tetragonal ordered Hf1.5Ti0.5Pd (space group P4mm, no. 99) by r²SCAN+SOC => DOS within ~0.2 eV of EF 0.609 states/eV per atom
Y3Sn7 (space group Cmmm) by PBEsol => DOS within ~0.2 eV of EF 0.384 states/eV per atom
cubic MgAgSn (110) (space group F-43m, no. 216), 18.2 Å film by HSE06 => DOS within ~0.2 eV of EF 0.337 states/eV per atom
rhombohedral LaFe (11-20) (space group R-3m, no. 166), 5.9 Å film by PBEsol => DOS within ~0.2 eV of EF 1.117 states/eV per atom, DOS spin polarization near EF -7.40 %, maximum atom-resolved spin moment 1.235 μ_B